Computed values

- amorphous In-Zn mixed oxide with a molar In-to-Zn ratio of 1:5, O atom (bonded to 4 Zn; 3.41 Å from the defect) at an O vacancy holding one H (charge +1; as H on metal; the missing O was bonded to 2 In and 2 Zn; nearest metals Zn at 2.0 Å, Zn at 2.0 Å, In at 2.2 Å, In at 2.9 Å and Zn at 3.2 Å): r2SCAN meta-GGA (remark: such values missed their lab check; a learned potential made the glass) ¹⁷O quadrupolar coupling constant C_Q -2.78 MHz, quadrupolar asymmetry parameter η_Q 0.22
- gaseous Al(nPr)Cl2, name: dichloro(propyl)aluminium: binary-encounter-Bethe (BEB) theory on G0W0 levels//ωB97X-D3(BJ) (remark: not checked against measurements) electron energy at the ionization cross section maximum 68 eV
- hydroxyl-covered (0001) face of alpha-Al2O3 with 15.3 bridged OH groups/nm², band of the O-H stretch of weakly hydrogen-bonded OH bonded to two Al (3 modes per cell) at the reacting site after the step O-H* + HfI4 → O-HfI3* + HI, 1.4 nm² cell: DFT (PBEsol) (remark: such values missed their lab check in r2SCAN+rVV10; the product may have lower forms) intensity-weighted harmonic frequency ΣI_iω_i/ΣI_i 3591 1/cm
- (V_O + N) near the interface of amorphous SiO2 with overlying orthorhombic HfO2(100), 0.7 Å into the orthorhombic HfO2 from interface 1: r2SCAN meta-GGA (remark: one site in one model; the same calculation in HSE06 missed its lab check) E(+2/+1) − E_v, orthorhombic HfO2 1.58 eV, E(+1/0) − E_v, orthorhombic HfO2 1.87 eV, E(0/-1) − E_v, orthorhombic HfO2 2.18 eV
- tetragonal HfO2:Y,V (P42/nmc, 6.25% Y and 6.25% V relative to all cations), stress-free, one quasi-random Hf28Y2V2O64 cell: r2SCAN+rVV10 (remark: the tetragonal cell is distorted, and is tetragonal only on average) effective coordination number (ECN) of Y 7.5, mean bond length around Y 2.304 Å, effective coordination number (ECN) of Hf 6.5, mean bond length around Hf 2.127 Å, effective coordination number (ECN) of V 4.0, mean bond length around V 1.743 Å
- (2×2) adatom and rest-atom reconstruction of bare Si(111), C atom (bonded to 3 H and Si; C-Si 1.85 Å; one of 2 alike) of intact adsorbed SiMe3(NMe2), coverage 0.65 per nm²: PBEsol ΔSCF on r2SCAN+rVV10 geometries (remark: not checked against measurements; the real surface's full reconstruction is left out) ΔE_B(C 1s) relative to C bound to one Si and 3 H in gaseous (CH3)3SiN(CH3)2 0.02 eV
- hydroxylated β-Ga2O3(010) at a terminal OH coverage of 5.8 nm⁻² and a bridging OH coverage of 5.8 nm⁻², Ga atom (in C2H6GaO; bonded to O and C, and to 2 O of the surface) of the adsorbed product of the step O-GaEt2* + H2O → O-GaEt(OH)* + C2H6 (earlier: GaEt3 binds at O-H and loses Et as C2H6), coverage 0.73 per nm²: r2SCAN+rVV10 (remark: the product may have lower forms) Ga-O bond distance 1.92 Å, Ga-C bond distance 1.95 Å, distance from Ga to the nearest surface O atom 1.85 Å, longest Ga–O bond length to the surface 1.96 Å, z − z(top heavy atom of the adsorbate-free surface) -0.1 Å
- amorphous Ga-Zn mixed oxide with a molar Ga-to-Zn ratio of 1:5, O atom (bonded to 1 Ga and 3 Zn; 2.51 Å from the defect) at interstitial H (charge -1; as H on metal; nearest metals Zn at 1.6 Å, Zn at 1.8 Å, Zn at 3.0 Å, Zn at 3.0 Å and Zn at 3.2 Å): r2SCAN meta-GGA (remark: not checked against measurements; a learned potential made the glass; usually not the lowest form at this charge; without the cell's charged background, about 0.2 eV higher per unit of positive charge; with the core hole its sign may differ) ΔE_B(O 1s, initial state) with respect to the pristine-film O average -0.40 eV, initial-state O 1s core-level binding energy shift relative to the same atom in the defect-free structure -0.35 eV
- clean Cu(111), adsorbed product of the step MoO2Cl2 → MoOCl2* + O*, coverage 1.14 per nm²: r2SCAN on r2SCAN+rVV10 geometries (remark: not fully relaxed in its magnetic state; the product may have lower forms) adsorbate-modified work function 5.09 eV
- an extra Ge atom in hydrogenated amorphous silicon carbide (SiC:H) with 42% H, Fermi level at mid-gap: r2SCAN+rVV10 on r2SCAN geometries (remark: not checked against measurements; the glass is a bond-switching model; no lower charge was tried) most stable charge state 0.00 e
- Si3H8* → SiH3SiH2* + SiH3* step on Si-terminated NiSi2(111) already holding 5.2 CH2CHCH2* per nm², 1.15 nm² cell: r2SCAN+rVV10//rev-vdW-DF2 (remark: not checked against measurements; the surface itself rearranges; the layer rearranges into a higher form than its reference, and a lower one may exist; the layer has a lower arrangement that the search missed; the search may have missed a lower arrangement of the layer) surface reaction energy ΔE, each adsorbate in its own cell 0.00 eV
- GaN(0001) with three NH2 and one NH3 per four outermost Ga atoms, one on each, C atom (in C5HF6O2, which has no bond to the surface; bonded to H and 2 C) of reacted hexafluoroacetylacetone (enol) (split into C5HF6O2 (with no bond to the surface) and H (on N)), coverage 0.95 per nm²: r2SCAN ΔSCF on r2SCAN+rVV10 geometries (remark: its lab check passed, but had no case like this; the slab has an unscreened polarization field; the slab's own field lowers the top's lines by roughly 0.2 eV against the substrate's; other products may be lower) C 1s BE (vs. E_vac of the adsorbate-free surface, one-point calibration to experiment) 288.36 eV
- Pd/Al(111) (single adatom, B step, triangular microfacet): r2SCAN+rVV10 (remark: this method missed its lab check on barriers; the adatom is metastable, as it's lower once it enters or rearranges the surface) upper-terrace surface diffusion activation energy, hop mechanism 0.055 eV, step-edge diffusion barrier (hopping along the step's foot) 0.621 eV, E_hop for descent over the step (from the upper edge) 0.648 eV, excess energy of the hop-down transition state over the terrace-hop transition state 0.536 eV, push-out barrier for step descent, from the upper edge 0.060 eV, Ehrlich-Schwoebel (ES) barrier, exchange mechanism, as descent saddle minus terrace saddle -0.053 eV
- Ni(CH2CHCH2)2 adsorbed on the Al-terminated Ni2Al3(10-11) surface: detailed balance with unit sticking on r2SCAN+rVV10//rev-vdW-DF2 (remark: the same calculation in rev-vdW-DF2 missed its lab check on binding energies; some starts fell apart, so it may be short-lived) log₁₀ of the desorption rate coefficient in s⁻¹ at 200 °C -19.3, log₁₀ of the desorption rate coefficient in s⁻¹ at 300 °C -13.0, log₁₀ of the desorption rate coefficient in s⁻¹ at 400 °C -8.6
- substitutional W on the Al site at the Σ7(321)[-111] symmetric tilt grain boundary in CsCl-type NiAl, 1.09 solute atoms per nm²: PBEsol + Landauer transport (remark: the same calculation in r2SCAN missed its lab check on pure metals' clean boundaries; may not be converged) solute contribution to the specific grain boundary resistance 0.284 fΩ m², specific resistance 0.994 fΩ m², average electron reflection coefficient 51.0 %, Landauer–Büttiker conductance per unit area 0.5134 ×10¹⁵ S/m²
- bimolecular gas-phase exchange Ti(CH3)Cl3 + AlI3 → Ti(CH3)Cl2I + AlClI2: PW6B95-D3(BJ)//ωB97X-D3(BJ) (remark: not checked against measurements) heat of reaction ΔH at 298 K 3.6 kJ mol⁻¹
- amorphous In-Ga-Zn oxide (In:Ga:Zn = 4:1:1), In atom (bonded to 5 O at 2.12 to 2.22 Å), defect-free, quenched sample 7: r2SCAN with semicore states (remark: such values missed their lab check, which had only other elements; a learned potential made the glass) ¹¹⁵In quadrupole coupling C_Q (eQV_zz/h) 134 MHz
- polar o-ZrO2 co-doped on the cation sublattice with Y (6.25%) and V (6.25%), stress-free, one quasi-random Zr28Y2V2O64 cell: r2SCAN+rVV10 (remark: linear only in small fields) orientationally averaged static dielectric constant, clamped cell 39.9, ε_aa(0) at fixed strain, a being the long axis 25.0, strain-clamped static dielectric constant ε_bb 34.4, clamped static relative permittivity along the polar axis c 60.2
- subsurface interstitial B under the Mo(100) surface, 1.3 B atoms/nm², most stable site 2.15 to 4.3 Å deep: rev-vdW-DF2 (remark: this method missed its lab check on pure metals) reaction energy ΔE for BH3(g) → absorbed B + 3/2 H2(g) (ΔE < 0 exothermic) 0.27 eV, ΔE relative to on-surface B 2.59 eV
- step Al(N(CH3)2)F2* → AlF2* + N(CH3)2* on the Al/Ru-terminated RuAl(110) surface: optB88-vdW//rev-vdW-DF2 (remark: this method puts whole depositions too far uphill) surface reaction energy ΔE, each adsorbate in its own cell 0.53 eV
- ZnGaInO4 [#10], F_i-Si_Ga complex, with its cations ordered, net spin 2 μB at charge +2 and 1 μB at charge +1: HSE06 hybrid DFT (remark: the same atoms are lower as another defect; the pair isn't bound at some charges; such energies were too low in their lab check) E_em for electron capture at q = +2 (vertical, if radiative) 1.55 eV, vertical photoionisation energy for hole release from charge state +2 1.47 eV
- a-HfO2-coated a-InGa3Zn2O8, added F atom (bonded to 1 Zn at 2.12 Å and 1 Hf at 2.12 Å with an angle of 124°; at the interface) at an O vacancy with added 2 F (charge 0; 0.3 Å into the amorphous HfO2 from the interface) in a stack: HSE06 ΔSCF (remark: atoms' shifts narrowly missed their lab check; one small model of the interface) XPS binding energy of F 1s from the valence-band edge of amorphous InGa3Zn2O8, with single-line calibration to experiment 682.15 eV
- monoclinic HfO2(-111) with hydroxyl coverages of 2.3 OH/nm² (terminal) and 2.3 OH/nm² (bridging), reaction O-H* + Mn(iPr-amd)2 → O-Mn(iPr-amd)* + HiPr-amd (first ligand exchange; iPr-amd = N,N'-diisopropylacetamidinato), 1.31 nm² cell: HSE06-D3(BJ)//r2SCAN+rVV10 (remark: not checked against measurements) adsorption energy prior to reaction, negative for binding -2.31 eV, reaction energy ΔE, separated reactants → separated products -1.20 eV, reaction energy at the most stable site found, from separated reactants to separated products -1.42 eV, ΔE_rxn from the separated reactants to the adsorbed products, prior to desorption -2.24 eV, energy needed to release the adsorbed product into the gas phase 1.04 eV
- second transition state in the aqueous cleavage of the Si-N bond of Si(OSiH3)(NH2)2-NHSiH3 (a cluster model of silicon oxynitride) by HO2⁻ (keeping its O-O bond), 3 further explicit waters, etchant at 1 mol/L, associative path; at this point: H transfer: B3LYP-D4/C-PCM length of the Si–N bond to the leaving group 1.964 Å, unsigned wavenumber of the imaginary mode 936 1/cm
- AlN, Ga_Al-Be_Al complex, charge -1, atom: N with 1 Be at 1.82 Å, 2 Al at 1.86 Å and 1 Ga at 1.93 Å, 1.8 Å from the defect: r2SCAN meta-GGA ground-state partial charge on nitrogen from Bader analysis -2.19 e, Bader charge difference Δq of N (defective minus pristine crystal) 0.22 e
- ZrHfO4 [#7], Ti_Hf-Ga_Hf complex, polar orthorhombic phase, Hf and Zr in alternate (001) planes, charge 0, spin 1/2, about C1 symmetry, nucleus: Zr with 7 O at 2.03 to 2.25 Å, 2.18 Å from the atom with the most spin: r2SCAN on HSE06 geometries (remark: hardly checked against measurements for such a metal; a lower, rearranged state exists; the isotropic part lacks core polarization; in a test radical the isotropic part was over 25% off the all-electron value) axial hyperfine parameter b of ⁹¹Zr (defined by A∥ = a + 2b) -0.39 MHz
- amorphous multicomponent oxide with In, Ga and Zn cations in a mole ratio of 10:1:1, In atom (with a share of the trapped electrons; neighbours O at 2.14, 2.20, 2.22 and 2.35 Å; nearest metal In at 2.92 Å; 1.78 Å from the defect) at an O vacancy with one H 2.1 Å away (charge -1; as H on metal; the missing O was bonded to 3 In and 1 Zn; the metals nearest to the vacant site are In at 1.6 Å, In at 1.8 Å, Zn at 2.4 Å, In at 2.8 Å and In at 3.5 Å): HSE06 on r2SCAN geometries (remark: such values missed their lab check, which had only other elements; a learned potential made the glass; it may ionize in a larger cell; metals trap two of the electrons, and in HSE06 such forms are almost never as stable as charge +1) ¹¹⁵In quadrupole coupling C_Q (eQV_zz/h) -231 MHz, quadrupolar asymmetry parameter η_Q 0.43
- amorphous In-Ga-Zn oxide (In:Ga:Zn = 2:3:1), Ga atom (bonded to 5 O at 1.87 to 2.11 Å), defect-free, quenched sample 6: LAK on r2SCAN geometries (remark: such values missed their lab check; a learned potential made the glass) ⁷¹Ga quadrupolar coupling constant C_Q -13.8 MHz
- interstitial oxygen near the interfaces of a ZrO2/SiO2 bilayer dielectric on Si(001), 0.2 Å into the amorphous SiO2 from interface 3, the second interface of SiO2 with ZrO2, bonded to 1 O + 2 Zr at charge 0, bonded to 2 Zr at charge -2: HSE06 hybrid DFT (remark: one site in one model; one charge is only metastable; the defect moves or rebonds away from this site; not converged with the cell's size; its depth differs with its charge; this method missed its lab check) (-1/-2) charge transition level above the Si VBM -1.35 eV, distance of the (-1/-2) trap level below E_C of Si 2.48 eV, defect level (-1/-2) above E_V of a-ZrO2 1.95 eV, E_C − E_t (-1/-2, a-ZrO2) 3.12 eV, defect level (-1/-2) above E_V of a-SiO2 2.49 eV, E_C − E_t (-1/-2, a-SiO2) 4.98 eV
- HfF4 (-111) surface, reaction Hf* + 4 F* + CH3OH(g) → Hf vacancy + HfF3(OCH3)(g) + HF(g) at a top Hf atom (originally bonded to 6 F), 1.78 nm² cell: r2SCAN+rVV10 (remark: this method missed its lab check on which materials etch) overall ΔE per removed atom 3.32 eV
- extra N atom at an interstitial site near the amorphous HfO2/amorphous In3GaZn2O8 interface, 0.6 Å into the amorphous In3GaZn2O8 from interface 2, bonded to 2 O at charge +3, bonded to 2 Hf + 1 In + 1 O at charge -1: HSE06 hybrid DFT (remark: one site in one model; the glass itself may hold the carrier; includes a wider rearrangement of the stack; not converged with the cell's size; this method missed its lab check) E − E_V of amorphous In3GaZn2O8 for the vertical +1 → +2 transition 0.64 eV, E_rel (q: +1 → +2, after the vertical transition) 1.29 eV, ΔQ between the relaxed geometries of charge states +2 and +1 5.0 amu^½ Å
- rhombohedral TiBaO3, Au_Ba center: r2SCAN with HSE06 band edges (remark: this method missed its lab check on levels) ZPL energy for hole capture by the 0 charge state 2.37 eV, lattice relaxation energy for hole capture by the 0 charge state 1.36 eV, classical nonradiative hole-trapping barrier (defect charge 0 before capture) 0.19 eV